crystal & case & method & remark & result \\
\hline
aqueous oxidation of the Si-H bond of SiH2(NH2)-H (a cluster model of hydrogen-rich nitride or polysilazane) by peracetic acid & 3 additional explicit water molecules, 1 M etchant, stepwise oxidation & ωB97M-V/SMD//B3LYP-D4 & this method missed its lab check; no saddle was found, so a constrained structure stands in for it & electronic energy of transition state 1 (silicon–oxygen bond formation) referenced to the infinitely separated reactants -8.0 kJ mol⁻¹ \\
silicon cluster Si(SiH$_3$)$_2$F-H: Si-H cleavage by acid hydrolysis with aqueous H$_3$O⁺ & 3 extra explicit H2O, [etchant] = 1 M, associative pathway & ωB97M-V/SMD//B3LYP-D4 & this method missed its lab check; no saddle was found, so a constrained structure stands in for it; probably too high, as the hydronium must stay beside the bond & electronic energy of transition state 1 (silicon–oxygen bond formation) referenced to the infinitely separated reactants 13.8 kJ mol⁻¹ \\
the aqueous cleavage of the Si-Ge bond of Si(GeH3)(SiH3)(OH)-GeH3 (a cluster model of SiGe) by F⁻ & 3 further explicit waters, etchant at 1 mol/L, associative path & ωB97M-V/SMD//B3LYP-D4 & this method missed its lab check; the vibrations don't confirm a saddle & electronic energy of transition state 1 (silicon–fluorine bond formation) referenced to the infinitely separated reactants -38.6 kJ mol⁻¹ \\
the aqueous cleavage of the Si-N bond of Si(CH3)2(NH2)-NHSiH3 (a cluster model of SiCN) by water & 3 further explicit waters, in pure water, associative path & ωB97M-V/SMD//B3LYP-D4 & this method missed its lab check; no saddle was found, so a constrained structure stands in for it & electronic energy of transition state 1 (silicon–oxygen bond formation) referenced to the infinitely separated reactants 24.9 kJ mol⁻¹ \\
neutral Ge–Si bond hydrolysis in GeF$_3$–SiH$_3$ (SiGe cluster model) in water & extra explicit H2O: 3, medium: pure water, mechanism: associative & ωB97M-V/SMD//B3LYP-D4 & this method missed its lab check & ΔE$_{el}$(separated reactants → TS1, Ge–O formation + 2 H transfers) 8.6 kJ mol⁻¹; electronic energy of INT (adduct) relative to infinitely separated reactants -43.1 kJ mol⁻¹; relative electronic energy of transition state 2 (Ge-Si scission and H transfer, separated reactants as zero) 149.6 kJ mol⁻¹ \\
the aqueous cleavage of the Si-O bond of SiF3-OSiH3 (a cluster model of SiO2) by OH⁻ & 6 further explicit waters, etchant at 1 mol/L, associative path & ωB97M-V/SMD//B3LYP-D4 & this method missed its lab check; no saddle was found, so a constrained structure stands in for it & TS1 electronic energy relative to infinitely separated reactants (Si-O bond forming, H transferring) -22.7 kJ mol⁻¹ \\
breaking of the germanium-germanium bond in GeH$_2$(GeH$_3$)-GeH$_3$ (a molecular model of germanium) by the OH⁻ ion in water & microsolvated by 6 additional H2O, c(etchant) = 1 mol/L, direct path without an adduct & ωB97M-V/SMD//B3LYP-D4 & this method missed its lab check; no saddle was found, so a constrained structure stands in for it & electronic energy of the first transition state relative to the separated reactants (Ge-O forms and Ge-Ge breaks) 33.5 kJ/mol \\